r2SCAN+rVV10 with HSE06 band edges predicts that a Nb3Al2C(100) contact on ferroelectric orthorhombic HfO2(100) (remark: this method failed a lab check: a barrier's change between two metals on one substrate) has a Schottky barrier height for electrons of 1.80 eV and a Schottky barrier height for holes of 4.24 eV.
r2SCAN+rVV10 with HSE06 band edges gives I-42d SiO2(110) on P2/c ScNbO4(010) a valence band offset E_v(SiO2) − E_v(ScNbO4) of -0.56 eV and a conduction band offset E_c(SiO2) − E_c(ScNbO4) of 2.13 eV.
r²SCAN predicts that TiAl2 on CdTe(001) has a γ_int of 0.88 J m-2.
r²SCAN gives a-SiO2/largely crystalline HfO2 with a mixed DyO_x–LuO_x layer (50% Dy, 50% Lu) (remark: a learned potential made the glass) a Vth change of -0.386 V, an extra thickness of 2.453 Å and an E_form per cation w.r.t. crystalline oxide of 0.058 eV.
HSE06 with spin–orbit coupling predicts that In0.625Al0.375As/In0.875Ga0.125P on InP(001) has a conduction band offset E_c(In0.875Ga0.125P) − E_c(In0.625Al0.375As) of -0.039 eV, a valence band offset E_v(In0.625Al0.375As) − E_v(In0.875Ga0.125P) of 0.236 eV, a computed bandgap of In0.625Al0.375As of 1.149 eV and a computed bandgap of In0.875Ga0.125P of 1.345 eV.
r2SCAN+rVV10 predicts that Cmcm NbB(010) on P42/nmc HfO2(001) (remark: this method failed a lab check: work of separation) has a W_sep of 2.58 J m-2.
r2SCAN+rVV10 predicts that the HfMo2(110)/cubic ZnS(110) interface has a smallest cross-interface atomic separation of 2.44 Å and an interface dipole barrier of -0.08 eV.
r2SCAN+rVV10 with HSE06 band edges predicts that an As2Te3(001)/InGaZnO4(11-20) stack has a valence band offset E_v(As2Te3) − E_v(InGaZnO4) of 2.07 eV and a conduction band offset E_c(As2Te3) − E_c(InGaZnO4) of -0.25 eV.
r2SCAN+rVV10 predicts that P4/mmm NbRu(111) on P-3m1 CaZn2As2(10-11) (remark: this method failed a lab check: work of separation) has a W_sep of 2.59 J m-2.
a dielectric-dependent hybrid with spin–orbit coupling predicts that a β-AlGaO3/β-In0.5Al0.5GaO3 heterostructure, (001) orientation, at the in-plane lattice constant of β-Ga2O3 has a conduction band offset E_c(β-In0.5Al0.5GaO3) − E_c(β-AlGaO3) of -0.924 eV, a computed bandgap of β-AlGaO3 of 6.044 eV and a computed bandgap of β-In0.5Al0.5GaO3 of 4.815 eV.
r2SCAN+rVV10 with HSE06 band edges gives a Ho2O2Se(01-11)/AgBr(111) stack (remark: 4f levels left out) a valence band offset E_v(Ho2O2Se) − E_v(AgBr) of 1.19 eV and a conduction band offset E_c(Ho2O2Se) − E_c(AgBr) of 2.21 eV.
r2SCAN+rVV10 gives the TaRuSb(110)/CuInTe2(110) interface a W_sep of 2.08 J m-2, a smallest cross-interface atomic separation of 2.57 Å and an interface dipole barrier of -0.11 eV.